First-principles data

La6As2SbBi3 in C2/m, monoclinic | PET-MAD-S 1.6 (machine-learned potential) | mean atomic volume: 33.8 Å^3/atom
BiSc5Se4 in Immm, orthorhombic | r²SCAN | mean atomic volume: 21.7 Å^3/atom